Computed values

Compound & Symmetry & Theory & Remark & top zone-centre optical mode [cm-1] \\
\hline
CsInO$_{2}$ & R$\bar{3}$m & PBEsol & without LO-TO splitting & 448 \\